First-principles data

DD-PBE0 on r²SCAN geometries predicts that interstitially incorporated Na in amorphous In2O3 (EF at midgap) (remark: not checked against measurements; a learned potential made the glass) has a most stable charge state of 1 e.

HSE06 ΔSCF on r²SCAN+rVV10 geometries gives a Cl atom (in Cl3Ge; bonded to Ge; one of 3 alike) of reacted GeCl4 (split into Cl3Ge (on Ge) and Cl (on Si)) on hydrogen-passivated Si0.5Ge0.5(100)-2×1 surface (one H on each dimer atom) (adsorption density 0.82 nm⁻²) (remark: not checked against measurements; one random arrangement of the alloy; other products may be lower) a core-level Cl 2p3/2 binding-energy shift (relative to Cl bonded to Ge in gaseous GeCl4) of -2.93 eV.

DFT (r2SCAN) predicts that the (110) surface of silicon (Si) [Fd-3m] (slab thickness 19.2 Å, relaxed 1×1 surface cell, interlayer spacing at the cut 1.92 Å, Si at a depth of 0.70 Å from the outermost atom) has an outward displacement from the bulk site of -0.51 Å, a lateral displacement from the bulk site of 0.39 Å, a Bader charge of -0.28 e and a shortest Si-Si distance of 2.303 Å.

HISS gives a Si dangling bond (backed by three Si) near the interface of Hf0.5Zr0.5O2/SiO2 on Si(001) (0.7 Å into the Si from interface 4, the lower (001) face of Si against SiO2) (remark: one site in one model; the same calculation in HSE06 failed its lab check) a transition level above valence band of Si (+1/0) of 0.00 eV and a transition level above valence band of Si (0/-1) of 1.11 eV.

r²SCAN on HSE06 geometries predicts that a vacant Ga site in beta-gallium(III) oxide (charge 0, spin 1/2, on the Ga site with 4 O at a mean 1.84 Å, about C1 symmetry, nucleus: Ga with 6 O at 1.92 to 2.20 Å, 2.2 Å from the atom with the most spin) (remark: this charge is never the stable one; the sign means little, as η is near 1) has a quadrupole coupling eQVzz/h of ⁶⁹Ga of -18.9 MHz.

harmonic transition-state theory on rev-vdW-DF2 predicts that the dissociation of adsorbed N2H4 into adsorbed NH2NH and H on CH2CHCH2-precovered Rh(111) (2.0 CH2CHCH2 per nm²) (cell cross-section 1.01 nm^2) (remark: this method missed its lab check on clean surfaces' barriers) has a log10 of the forward rate constant in s⁻¹ (200 °C) of 6.5, a log10 of the forward rate constant in s⁻¹ (300 °C) of 7.4, a log10 of the forward rate constant in s⁻¹ (400 °C) of 8.1 and a log10 of the backward rate constant in s⁻¹ (300 °C, per site at unit coverages) of 3.6.

rev-vdW-DF2 gives the reaction Ta(NH3)Br* → Ta(NH2)Br* + H* on N-terminated ε-TaN(10-11) (remark: this method missed its lab check) an activation barrier from the adsorbed reactant of 0.54 eV.

a mean-field microkinetic model on r²SCAN+rVV10//rev-vdW-DF2 (worse than guessing on published processes) predicts that thermal ALD, film: CoAl, starting surface: CoAl(110), mixed Al/Co termination, pulse sequence: Co(CH2CHCH2)(CO)3, AlCl3, H2 (doses: 10 Pa for 2 s then 100 Pa for 10 s then 100 Pa for 10 s, with 5 s purges) (remark: this model missed its lab check; growth from the precursor alone may be false; the model has no sink for the precursor's carbon, so any that stays limits growth; the slab's lower magnetic state isn't used; unlimited, CVD-like growth from an endless supply of gas, off the film's composition, with solid C favoured) has a net Al growth per cycle (300 °C) of 0.0052 atoms/nm², a net Co growth per cycle (300 °C) of 2.6 atoms/nm², a net Al growth per cycle (400 °C) of 0.025 atoms/nm² and a net Co growth per cycle (400 °C) of 4.5 atoms/nm².

HSE06 ΔSCF on r²SCAN+rVV10 geometries predicts that a Ga atom (in CH3Ga; bonded to C, and to 3 O of the surface) of the adsorbed product of the step O-H* + O-GaMe2* → (O)2GaMe* + CH4 (earlier: GaMe3 binds at O-H and loses Me as CH4) on amorphous InGaZnO4 with 6.9 OH groups/nm² (adsorption density 0.86 nm⁻²) (remark: not checked against measurements; one small patch, and a learned potential made the glass; the surface is metastable, as it has a lower form; the product may have lower forms) has a core-level Ga 2p3/2 binding-energy shift (relative to Ga bonded to 3 C in gaseous GaMe3) of -0.99 eV.

RPBE-D3//r²SCAN+rVV10 gives atomic F adsorbed on α-cristobalite SiO2(101) with 4.9 Cl per nm² (coverage 0.61 per nm²) (remark: not checked against measurements; at best metastable, as a reacted form is lower in r2SCAN+rVV10) an adsorption energy (negative if bound) of -0.63 eV and an adsorption energy (against half a free F2 molecule) of 0.34 eV.

ωB97M-V//ωB97X-D3(BJ) predicts that dissociative electron attachment to gas-phase NiO(OH) forming OH⁻ and NiO (remark: not checked against measurements) has a thermochemical threshold energy at 0 K of 1.78 eV.

HSE06//r²SCAN+rVV10 gives the removal of one surface atom as NH3(g) on AlN(10-10), with one OH on each top Al and one H on each top N, after adsorbing 2.2 HF per nm² (0.93 nm^2 surface supercell) (remark: not checked against measurements; a rebuilt layer, which a real surface needn't reach; an upper bound; the starting surface has a lower form) a removal energy (at the easiest site found, with any ligands taken from the surface) of 0.08 eV.